Calculated properties

formula & space group & functional & result \\
\hline
In$_2$AlN$_3$ & Cmc2$_1$ & r2SCAN & lattice thermal conductivity along a at 300 K by the Boltzmann equation in r2SCAN 44.94 W/(m K); lattice thermal conductivity along b at 300 K by the Boltzmann equation in r2SCAN 50.91 W/(m K); lattice thermal conductivity along c at 300 K by the Boltzmann equation in r2SCAN 52.73 W/(m K); free path beyond which half of the heat is carried at 300 K by the Boltzmann equation in r2SCAN 413.4 nm; mean lattice thermal conductivity with one isotope of each element at 300 K by the Boltzmann equation in r2SCAN 49.80 W/(m K); share of the heat-carrying phonons' scattering that is by four-phonon collisions at 300 K by the Boltzmann equation in r2SCAN 4.0 % \\
NbS & P-6m2 & PBEsol & theoretical band gap 0.0 eV \\
RbCrV2O7 & P21/c & r2SCAN+U & formation energy -2.4 eV per atom \\
wurtzite-derived Mg$_2$SbN$_3$ & Cmc2$_1$ & r2SCAN & lattice thermal conductivity in its best direction at 300 K by the Boltzmann equation in r2SCAN 47.82 W/(m K); mean lattice thermal conductivity with one isotope of each element at 300 K by the Boltzmann equation in r2SCAN 43.19 W/(m K); share of the heat-carrying phonons' scattering that is by four-phonon collisions at 300 K by the Boltzmann equation in r2SCAN 2.4 %; free path beyond which half of the heat is carried at 300 K by the Boltzmann equation in r2SCAN 276.3 nm; lattice thermal conductivity along a at 300 K by the Boltzmann equation in r2SCAN 38.33 W/(m K); lattice thermal conductivity along b at 300 K by the Boltzmann equation in r2SCAN 38.87 W/(m K) \\